Simulation summary

Q: What does PBEsol (partly with r2SCAN force constants) + T-matrix give for Si on In's site in zinc-blende InP [F-43m] (charge +1) (remark: not checked against measurements; the defect's scattering is probably a little low; a charged defect's resonance can depend on the cell's size)?
A: The lowest phonon resonance frequency (sharp or broad resonance) in the scattering phase shifts is 2.9 THz.

Q: What does r2SCAN + T-matrix give for Cr on Mg's site in MgO [Fm-3m] (neutral, 4 unpaired electrons) (remark: not checked against measurements; leaves out scattering by the defect's spin or reorientation)?
A: The lowest phonon resonance frequency (sharp or broad resonance) in the scattering phase shifts is 2.0 THz.

Q: What does HSE06 (partly with r2SCAN force constants) + T-matrix give for a germanium substitutional on boron (Ge_B) in zinc-blende boron phosphide (net charge +1 e) (remark: not checked against measurements; from a small supercell, whose images affect the defect strongly)?
A: The lowest phonon resonance frequency (sharp or broad resonance) in the scattering phase shifts is 5.1 THz.

Q: What does PBEsol (partly with r2SCAN force constants) + T-matrix give for a selenium substitutional on oxygen (Se_O) in cubic indium(III) oxide (relaxed off-site Se, interstitial–vacancy-like configuration, defect charge +4) (remark: not checked against measurements; the defect's scattering is probably a little low; a charged defect's resonance can depend on the cell's size)?
A: The lowest phonon resonance frequency (sharp or broad resonance) in the scattering phase shifts is 1.6 THz.

Task: estimate the r2SCAN + T-matrix result for Au on Ga's site in beta-Ga2O3 [C2/m] (octahedral Ga site, neutral) (remark: not checked against measurements).
Answer: lowest phonon resonance frequency (sharp or broad resonance) in the scattering phase shifts 3.1 THz

Q: What does r2SCAN + T-matrix give for interstitial Ti in wurtzite AlN [P63mc] (charge +2, 2 unpaired electrons) (remark: not checked against measurements; the defect's scattering is probably a little low; a charged defect's resonance can depend on the cell's size; leaves out scattering by the defect's spin or reorientation)?
A: The lowest phonon resonance frequency (sharp or broad resonance) in the scattering phase shifts is 4.6 THz.

Task: estimate the r2SCAN + T-matrix result for a boron substitutional on indium (B_In) in indium gallium zinc oxide [#160] (ordered model, charge state 0, off-center B after relaxation, akin to a vacancy–interstitial complex) (remark: not checked against measurements; the real, disordered material conducts heat much less well).
Answer: lowest phonon resonance frequency (sharp or broad resonance) in the scattering phase shifts 2.4 THz

Q: What does HSE06 (partly with r2SCAN force constants) + T-matrix give for a lead substitutional on gallium (Pb_Ga) in ZB gallium arsenide (net charge +1 e) (remark: not checked against measurements; the defect's scattering is probably a little low; a charged defect's resonance can depend on the cell's size; from a small supercell, whose images affect the defect strongly)?
A: The lowest phonon resonance frequency (sharp or broad resonance) in the scattering phase shifts is 1.7 THz.

Task: estimate the HSE06 (partly with r2SCAN force constants) + T-matrix result for a vacancy on In's site in zinc-blende InAs [F-43m] (charge -3) (remark: not checked against measurements; the defect's scattering is probably a little low; a charged defect's resonance can depend on the cell's size; from a small supercell, whose images affect the defect strongly; a lower structure may have been missed; this charge state may not be the stable one).
Answer: lowest phonon resonance frequency (sharp or broad resonance) in the scattering phase shifts 2.4 THz

Q: What does HSE06 (partly with r2SCAN force constants) + T-matrix give for Mo on Si's site in 3C-SiC [F-43m] (charge +2) (remark: not checked against measurements; the defect's scattering is probably a little low; a charged defect's resonance can depend on the cell's size; from a small supercell, whose images affect the defect strongly)?
A: The lowest phonon resonance frequency (sharp or broad resonance) in the scattering phase shifts is 5.7 THz.

Task: estimate the HSE06 (partly with r2SCAN force constants) + T-matrix result for a beryllium substitutional on germanium (Be_Ge) in zinc-blende Ge0.5Si0.5 [#216] (modeled as ordered, charge state q = -2) (remark: not checked against measurements; from a small supercell, whose images affect the defect strongly; the real, disordered material conducts heat much less well).
Answer: lowest phonon resonance frequency (sharp or broad resonance) in the scattering phase shifts 4.8 THz

Q: What does r2SCAN + T-matrix give for a cadmium substitutional on silicon (Cd_Si) in beta-silicon nitride (net charge -2 e) (remark: not checked against measurements; the defect's scattering is probably a little low; a charged defect's resonance can depend on the cell's size; this method makes the pure crystal's conductivity far too high)?
A: The lowest phonon resonance frequency (sharp or broad resonance) in the scattering phase shifts is 2.6 THz.

Q: What does r2SCAN + T-matrix give for a molybdenum substitutional on tin (Mo_Sn) in tetragonal rutile tin dioxide (net charge +2 e) (remark: not checked against measurements; the defect's scattering is probably a little low; a charged defect's resonance can depend on the cell's size; the change in the bonds probably reaches beyond the atoms calculated)?
A: The lowest phonon resonance frequency (sharp or broad resonance) in the scattering phase shifts is 2.2 THz.

Task: estimate the HSE06 (partly with r2SCAN force constants) + T-matrix result for tungsten on a lattice site (W_Si) in diamond cubic silicon (-1 charge state with 1 unpaired e⁻) (remark: not checked against measurements; leaves out scattering by the defect's spin or reorientation; from a small supercell, whose images affect the defect strongly; the force constants are rough).
Answer: lowest phonon resonance frequency (sharp or broad resonance) in the scattering phase shifts 2.2 THz

Task: estimate the r2SCAN + T-matrix result for Bi on Ge's site in diamond-cubic Ge [Fd-3m] (charge +1) (remark: not checked against measurements).
Answer: lowest phonon resonance frequency (sharp or broad resonance) in the scattering phase shifts 1.7 THz

Task: estimate the PBEsol (partly with r2SCAN force constants) + T-matrix result for W on Hf's site in monoclinic HfO2 [P21/c] (charge +2) (remark: not checked against measurements; the defect's scattering is probably a little low; a charged defect's resonance can depend on the cell's size; the change in the bonds probably reaches beyond the atoms calculated; the host's anharmonic force constants fit less well than usual).
Answer: lowest phonon resonance frequency (sharp or broad resonance) in the scattering phase shifts 7.8 THz

Task: estimate the r2SCAN + T-matrix result for a phosphorus interstitial defect (P_i) in c-boron arsenide (net charge +1 e) (remark: not checked against measurements).
Answer: lowest phonon resonance frequency (sharp or broad resonance) in the scattering phase shifts 2.1 THz

Q: What does HSE06 (partly with r2SCAN force constants) + T-matrix give for a fluorine interstitial defect (F_i) in cubic diamond (carbon) (net charge -1 e) (remark: not checked against measurements; from a small supercell, whose images affect the defect strongly; rough, as an atom is too loosely held to be harmonic)?
A: The lowest phonon resonance frequency (sharp or broad resonance) in the scattering phase shifts is 2.4 THz.

Task: estimate the HSE06 (partly with r2SCAN force constants) + T-matrix result for a silicon substitutional on zinc (Si_Zn) in cubic zinc selenide (net charge +2 e) (remark: not checked against measurements; the defect's scattering is probably a little low; a charged defect's resonance can depend on the cell's size).
Answer: lowest phonon resonance frequency (sharp or broad resonance) in the scattering phase shifts 2.9 THz

Task: estimate the r2SCAN + T-matrix result for a nitrogen substitutional on oxygen (N_O) in rutile germania [#136] (neutral charge state with 1 unpaired electron) (remark: not checked against measurements; leaves out scattering by the defect's spin or reorientation).
Answer: lowest phonon resonance frequency (sharp or broad resonance) in the scattering phase shifts 11 THz

Task: estimate the PBEsol (partly with r2SCAN force constants) + T-matrix result for a chlorine substitutional on antimony (Cl_Sb) in aluminum antimonide [#216] (uncharged defect, chlorine relaxed away from the ideal site, effectively an interstitial with an adjacent vacancy) (remark: not checked against measurements; rough, as a distortion around the defect is nearly unstable).
Answer: lowest phonon resonance frequency (sharp or broad resonance) in the scattering phase shifts 2.8 THz

Task: estimate the r2SCAN + T-matrix result for Ga on B's site in BN [F-43m] (neutral) (remark: not checked against measurements).
Answer: lowest phonon resonance frequency (sharp or broad resonance) in the scattering phase shifts 7.4 THz

Q: What does r2SCAN + T-matrix give for an oxygen interstitial defect (O_i) in alpha-gallium nitride (+1 charge state with 1 unpaired e⁻) (remark: not checked against measurements; the defect's scattering is probably a little low; a charged defect's resonance can depend on the cell's size; leaves out scattering by the defect's spin or reorientation)?
A: The lowest phonon resonance frequency (sharp or broad resonance) in the scattering phase shifts is 4.0 THz.

Task: estimate the r2SCAN + T-matrix result for a zirconium substitutional on aluminum (Zr_Al) in alpha-aluminum oxide (neutral charge state with 1 unpaired electron) (remark: not checked against measurements; leaves out scattering by the defect's spin or reorientation).
Answer: lowest phonon resonance frequency (sharp or broad resonance) in the scattering phase shifts 4.2 THz